Q: What does DFT (LDA) give for Rh<sub>7</sub>Ag (Fm-3m) (remark: doubtful: it includes the strain energy of another functional's geometry)?
A: The formation enthalpy is 0.2 eV per atom.

Task: estimate the DFT-r2SCAN result for In<sub>6</sub>GaSb<sub>7</sub> (R3).
Answer: formation enthalpy -0.2 eV per atom

Q: What does DFT-PBEsol give for SrInVF<sub>6</sub> (P312)?
A: The formation enthalpy is -2.9 eV per atom.

Q: What does DFT-PBEsol give for GdScSn (I4/mmm)?
A: The formation enthalpy is -0.7 eV per atom.

Task: estimate the DFT-HSE06 result for Rb<sub>2</sub>SrSn<sub>2</sub>S<sub>4</sub> (C2/m).
Answer: formation enthalpy -1.1 eV per atom

Task: estimate the DFT-PBEsol result for Li2MgSnS4 (Pc).
Answer: formation enthalpy -1.1 eV per atom

Q: What does DFT-PBEsol give for MgCd<sub>2</sub>Te<sub>3</sub> (Cc)?
A: The formation enthalpy is -0.5 eV per atom.

Q: What does DFT-PBEsol give for Au<sub>9</sub>AgIn<sub>2</sub> (I4/mmm) (I4/mmm ordering, 56% unlike pairs)?
A: The formation enthalpy is -0.1 eV per atom.

Q: What does DFT-HSE06 give for Mo<sub>6</sub>Co<sub>7</sub> mu phase?
A: The formation enthalpy is 0.1 eV per atom.

Q: What does BEEF-vdW give for Mo6NiGa (Pm-3)?
A: The formation enthalpy is 0.0 eV per atom.

Task: estimate the DFT-HSE06 result for BaAuSeF (P4/nmm) (remark: doubtful: it includes the strain energy of another functional's geometry).
Answer: formation enthalpy -2.1 eV per atom

Task: estimate the DFT-r2SCAN result for Au4AgCuAl2 (R-3m) (remark: doubtful: it includes the strain energy of another functional's geometry).
Answer: formation enthalpy -0.2 eV per atom

Q: What does DFT-r2SCAN give for Ce2S2Te (P-3m1)?
A: The formation enthalpy is -2.2 eV per atom.

Q: What does BEEF-vdW give for MoW<sub>3</sub>Te<sub>8</sub> (P-1) (remark: doubtful: it includes the strain energy of another functional's geometry)?
A: The formation enthalpy is -0.1 eV per atom.

Q: What does SevenNet-l3i5 (machine-learned potential) give for Sc<sub>4</sub>FeSeS<sub>2</sub> (P2/m)?
A: The formation enthalpy is -1.3 eV per atom.

Q: What does DFT-r2SCAN give for Pu<sub>2</sub>O<sub>2</sub>Te (P-3m1)?
A: The formation enthalpy is -2.9 eV per atom.

Task: estimate the SevenNet-l3i5 (machine-learned potential) result for Pb<sub>5</sub>Sn<sub>2</sub>Se<sub>2</sub>Te<sub>5</sub> (R3m).
Answer: formation enthalpy -0.4 eV per atom

Q: What does r2SCAN+rVV10 give for SiSb<sub>2</sub>Te<sub>4</sub> (R3m) (R3m ordering, 30% unlike pairs)?
A: The formation enthalpy is 0.0 eV per atom.

Q: What does vdW-DF give for PbSn4Te5 (R-3m) (remark: doubtful: it includes the strain energy of another functional's geometry)?
A: The formation enthalpy is -0.3 eV per atom.

Q: What does DFT (LDA) give for Sc<sub>2</sub>TiAs<sub>3</sub> (P-3m1) (remark: doubtful: it includes the strain energy of another functional's geometry)?
A: The formation enthalpy is -1.3 eV per atom.

Task: estimate the r2SCAN+D3(BJ) result for InSnSb (F-43m).
Answer: formation enthalpy 0.2 eV per atom

Q: What does DFT (LDA) give for PtPd2Tl (P4/mmm)?
A: The formation enthalpy is -0.2 eV per atom.

Task: estimate the TPSS result for TiWIr<sub>6</sub> (P-6m2) (remark: doubtful: it includes the strain energy of another functional's geometry).
Answer: formation enthalpy -0.6 eV per atom

Task: estimate the PET-OMat-S (machine-learned potential) result for WCo2 (C2/m).
Answer: formation enthalpy 0.0 eV per atom

Q: What does DFT-PBEsol give for Cd<sub>4</sub>SnSTe<sub>4</sub> (R-3m)?
A: The formation enthalpy is -0.3 eV per atom.

Q: What does DFT-r2SCAN give for CaPb<sub>2</sub>O<sub>5</sub> (C2/c)?
A: The formation enthalpy is -1.5 eV per atom.

Q: What does DFT-PBEsol give for Al<sub>6</sub>P<sub>4</sub>SbAs (C222)?
A: The formation enthalpy is -0.4 eV per atom.

Q: What does DFT (LDA) give for Pb<sub>2</sub>Sn<sub>2</sub>STe<sub>3</sub> (P4mm) (remark: doubtful: it includes the strain energy of another functional's geometry)?
A: The formation enthalpy is -0.3 eV per atom.

Task: estimate the PET-MAD-S 1.6 (machine-learned potential) result for MgGeTe<sub>2</sub> (P4/mmm).
Answer: formation enthalpy -0.5 eV per atom

Q: What does rVV10 give for Ti<sub>2</sub>MoS<sub>2</sub>Se<sub>4</sub> (P3m1)?
A: The formation enthalpy is -0.9 eV per atom.

Q: What does rSCAN give for LiNbRhTl (F-43m)?
A: The formation enthalpy is -0.2 eV per atom.

Q: What does DFT-r2SCAN give for MgHfNbAg (P4mm)?
A: The formation enthalpy is 0.0 eV per atom.